First-principles data

## tetragonal ZrNb2Mn (space group P4/mmm, #123), under uniaxial strain of +3% in the [110] direction
vdW-DF2 results
density of states within about 0.2 eV of the Fermi level: 1.032 states/eV per atom
mean Fermi velocity: 3.439 10⁵ m/s
energy relative to the unstrained cell: 2.351 meV/atom
uniaxial stress, positive in tension: 1.666 GPa

## tetragonal V7Ru (space group I4/mmm, #139)
DFT-PBEsol results
density of states within about 0.2 eV of the Fermi level: 1.084 states/eV per atom

## tetragonal MgY3Sn2 (space group P4/mmm, #123), same cell size and shape as MgY3Ga2
DFT-HSE06 results
density of states within about 0.2 eV of the Fermi level: 0.413 states/eV per atom
elastic constant C11: 74.76 GPa
elastic constant C12: 98.61 GPa
elastic constant C13: 73.94 GPa
elastic constant C33: 112.7 GPa
elastic constant C44: 21.21 GPa

## orthorhombic MgZrPt4Ga2 (space group Amm2, #38), +2% equibiaxial strain in (001)
SCAN+rVV10 results
density of states within about 0.2 eV of the Fermi level: 0.340 states/eV per atom

## trigonal Ag2CeN2 (space group P-3m1, #164)
r2SCAN+D3(BJ) results
density of states within about 0.2 eV of the Fermi level: 0.103 states/eV per atom

## cubic AuCu (space group Pm-3m, #221)
SG4 results
density of states within about 0.2 eV of the Fermi level: 0.301 states/eV per atom
mean Fermi velocity: 10.89 10⁵ m/s

## K2Li2CuPdS4 (space group Cm)
r2SCAN+D3(BJ) results
density of states within about 0.2 eV of the Fermi level: 0.251 states/eV per atom

## cubic aluminum (space group Pa-3, #205)
DFT-r2SCAN results
remark: doubtful
density of states within about 0.2 eV of the Fermi level: 0.385 states/eV per atom